Crystal  Symmetry  Case  Theory  Remark  Electronic density of states near the Fermi level (within about 0.2 eV) [states/eV per atom]
Pt3Ti  I4/mmm, tetragonal  (100) surface plane, 3.9 Å thin film  HSE06  -  0.361
Sr2Ca4La  P3m1  -  r²SCAN  -  1.376
Au3LaSr  Cmcm, orthorhombic  (110) surface plane, 7.9 Å thin film  PBEsol  -  0.660
Al4Ni2IrRu  R-3m, rhombohedral  (11-20) surface plane, 6.2 Å thin film  PBEsol  -  0.441
CuAgSb  P4/nmm, tetragonal  (100) surface plane, 12.5 Å thin film  LDA  -  0.352
Mo2Ta2C3  C2/m, monoclinic  (010) surface plane, 6.2 Å thin film  r²SCAN  -  0.602
CuTeSe  P213  (001) surface, 9.4 Å film  LDA  -  0.690
Pt3Ir  Pm-3m, cubic  (111) surface plane, 13.5 Å thin film  r²SCAN  doubtful  1.621